Simulation summary

Task: estimate the scalar-relativistic r2SCAN result for a single gas-phase pair of neutral Y and Hg atoms (lowest electronic state found, relative to the separate atoms) (remark: not checked against measurements).
Answer: V(r = 0.35 Å) 10539.2 eV, V(r = 0.4 Å) 7264.3 eV, V(r = 0.45 Å) 5093.8 eV, V(r = 0.5 Å) 3623.3 eV, V(r = 0.6 Å) 1973.1 eV and V(r = 0.7 Å) 1155.9 eV

Q: What does RPBE//r2SCAN+rVV10 give for the reaction NH3(g) → N(surface) + 3/2 H2(g) on N/Mo(100) with 15.2 N atoms nm⁻² adsorbed on the originally clean surface (0.79 nm² cell) (remark: r2SCAN+rVV10 missed its lab check; a rebuilt layer, which a real surface needn't reach; r2SCAN+rVV10's magnetism here may be an artefact)?
A: The avg. reaction energy, zero to current coverage is -0.16 eV.

Task: estimate the r²SCAN result for a Zn atom (bonded to 4 O; 3.02 Å from the defect) at interstitial H (charge -1; as H on metal; nearest metals In at 1.9 Å, In at 2.1 Å, Ga at 2.2 Å, Zn at 3.0 Å and Zn at 3.1 Å) in amorphous phase of In-Ga-Zn-O with 5:1:3 cation stoichiometry (remark: not checked against measurements; a learned potential made the glass; usually not the lowest form at this charge; without the cell's charged background, about 0.2 eV higher per unit of positive charge; with the core hole its sign may differ).
Answer: initial-state chemical shift of the Zn 1s binding energy from its mean in the defect-free film 0.01 eV and Zn 1s BE shift (initial state only, same atom, defective minus pristine) -0.23 eV

Task: estimate the r2SCAN+rVV10 result for tetragonal (P4mm) PbTiO3(001) sandwiched between short-circuited Pt(001) electrodes (17 cation planes thick, ending in PbO, fcc Pt strained to fit the film, abrupt single-domain model, with Ca in place of all the outermost cations at its top interface, polarized away from the top interface, planes counted from the interface that the polarization points away from) (remark: not checked against measurements).
Answer: Fermi-level density of states of cation layer 1 0.015 per eV per cation, Fermi-level density of states of cation layer 2 0.0084 per eV per cation, Fermi-level density of states of cation layer 3 0.00052 per eV per cation, Fermi-level density of states of cation layer 4 0.00040 per eV per cation, Fermi-level density of states of cation layer 5 2.6e-05 per eV per cation and Fermi-level density of states of cation layer 6 2.4e-05 per eV per cation

Q: What does HSE06 ΔSCF on r2SCAN+rVV10 geometries give for a surface N atom (bonded to 2 H and Si, and to Sn of the adsorbate; donating 2 H bonds to N; 0.9 Å below the adsorbate-free surface's top heavy atom) beside intact adsorbed Sn(NMe2)4 on a-Si3N4 with 4.3 NH2/nm² and 4.3 NH/nm² (coverage 0.86 per nm²) (remark: its lab check passed, but had no case like this; one small patch, and a learned potential made the glass; the surface is metastable, as it has a lower form; partly dissociated, with a bond stretched by over 18%; a bond of the surface opens)?
A: The N 1s BE (vs. E_vac of the adsorbate-free surface, one-point calibration to experiment) is 402.97 eV and the N 1s binding energy shift relative to the substrate peak is 1.90 eV.

Task: estimate the detailed balance with unit sticking on r2SCAN+rVV10//rev-vdW-DF2 result for surface-bound HF on silicon-terminated TaSi2(10-12) (remark: the same calculation in rev-vdW-DF2 missed its lab check on binding energies).
Answer: log10 k_des(200 °C) in s⁻¹ 11.6, log10 k_des(300 °C) in s⁻¹ 11.9 and log10 k_des(400 °C) in s⁻¹ 12.1

Task: estimate the rev-vdW-DF2 result for MoO2Cl2 adsorbed on bare TiN(100) (coverage 0.86 per nm², intact).
Answer: shortest adsorbate–surface O–Ti distance 1.95 Å

Q: What does r²SCAN give for wurtzite AlN co-doped with Li (4.17% of cation sites) and Si (8.33% of cation sites) (stress-free, one quasi-random Al42Si4Li2N48 cell) (remark: the same calculation in r2SCAN+rVV10 missed its lab check)?
A: The optical dielectric constant normal to the c-axis is 4.19 and the ε_∞,∥ is 4.38.

Q: What does GGA-PBEsol give for Y,Ta-codoped polar orthorhombic HfO2 (Pca2₁) with 3.12% Y and 3.12% Ta on the cation sites (stress-free, one quasi-random Hf30YTaO64 cell, uniform polarization reversal with the polar and spacer layers swapping roles) (remark: the same calculation in r2SCAN+rVV10 missed its lab check; another path to the same state is lower; real films switch at far lower fields)?
A: The intrinsic E_c from the steepest slope of the path (forward) is 15.6 MV/cm and the intrinsic E_c from the steepest slope of the path (backward) is 15.9 MV/cm.

Q: What does HSE give for O vacancy in amorphous In–Zn–O with a cation ratio In:Zn of 1:5 (mean over 4 sites with 2 In + 2 Zn around the O site, Fermi level at the conduction band minimum, against ½O2) (remark: a learned potential made the glass; not checked against measurements)?
A: The E_form, charge state +2 is 2.98 eV.

Task: estimate the optB88-vdW//rev-vdW-DF2 result for Co(PF3)4* → Co(PF3)3* + PF3* on Al/Co-terminated CoAl(110) (remark: this method puts whole depositions too far uphill).
Answer: reaction energy for separately adsorbed reactants and products -1.44 eV

Q: What does PBEsol ΔSCF on r2SCAN+rVV10 geometries give for a surface Hf atom (bonded to 6 O, and to O of the adsorbate; 1.3 Å below the adsorbate-free surface's top heavy atom; one of 2 alike) beside reacted acetylacetone (enol) (split into C5H7O2 (on Hf) and H (on O)) on clean (-111) face of HfO2 in the monoclinic phase (coverage 0.76 per nm²) (remark: its lab check passed, but had no case like this; its calibration, in a metal, may not carry over; other products may be lower; less sure for a transition metal in a compound)?
A: The Hf 4f7/2 BE (vs. E_vac of the adsorbate-free surface, one-point calibration to experiment) is 21.32 eV.

Q: What does r2SCAN-D4//ωB97X-D3(BJ) give for gaseous Mn(EtCp)2 (name: bis(ethylcyclopentadienyl)manganese) (remark: a ground state's spin is unsure)?
A: The VIE is 5.54 eV and the AIE is 5.53 eV.

Task: estimate the HSE result for interstitial O in amorphous In-Ga oxide (In:Ga = 1:1) (mean over sites) (remark: a learned potential made the glass; not checked against measurements, and a related check on crystals missed).
Answer: trap level E_t − E_v (0/-2) 1.71 eV

Task: estimate the r2SCAN+rVV10 result for an epitaxial Pd film lattice-matched in plane to bare W-terminated WC(0001) (remark: this method missed its lab check on wetting).
Answer: monolayer binding energy per adatom, relative to atoms in vacuum, for the first ML (> 0 if bound) 5.30 eV

Task: estimate the RPBE//rev-vdW-DF2 result for splitting of CC(O)CHC(CF2)O* into co-products CHC(CF2)O* and CCO* on the (111) face of copper (remark: a lower path, on which other bonds change too, may exist).
Answer: reaction barrier measured from the adsorbed reactant 0.84 eV